Computed values

r2SCAN gives ReOs8Ir (R3m) an atomic volume of 14.1 Å3/atom.
r2SCAN gives AuNaF6 (R-3, rhombohedral) a mass per unit volume of 4.86 g/cc, an E_compound − E_competing phases of -182 meV per atom and a cohesive energy per atom of 2.85 eV/atom.
r2SCAN predicts that AlCoNi2 (P4/mmm, tetragonal) has a calculated bandgap energy of 0.00 eV.
r2SCAN+U+rVV10 gives W2Zn2Cs3Cl13 (Cm, monoclinic) a magnetic moment per atom of 0.00 μ_B/atom.
r2SCAN gives NbNiSr2O6 (P4/m, tetragonal) (remark: the magnetic order is undecided) a site magnetic moment (max.) of 1.04 Bohr magnetons, a μ_0M_s of 0.00 T, an absolute value of the spin polarization at EF of 0.0 % and an energy of the lowest non-ferromagnetic order relative to the ferromagnetic state of -2 meV per magnetic atom.
r2SCANh gives chalcopyrite CdGeP2 (I-42d) a calculated smallest direct band-gap energy Eg,dir of 1.79 eV, a mass per unit volume of 4.59 g/cc and an E_compound − E_competing phases of -19 meV per atom. In the lab, it shows a band gap of 1.72 eV (chalcopyrite, 300 K, direct, undoped) and a density of 4.48 g/cm³ (chalcopyrite).
r2SCAN gives Zn3LiBO5 (C2221, orthorhombic) a formation energy of -1.97 eV/atom.
r2SCAN with spin-orbit coupling predicts that ZrPtSe2S2 (R-3m, rhombohedral) has a VB-edge spin splitting Δv from r2SCAN of 0.000 meV, a Rashba spin-orbit coupling strength at the top of the valence band in r2SCAN of 0.00 eV Å, a spin splitting at the bottom of the conduction band with the r2SCAN meta-GGA of 0.000 meV, a r2SCAN Rashba coefficient αR at the CBM of 0.00 eV Å and a r2SCAN VBM valley splitting of 0.000 meV.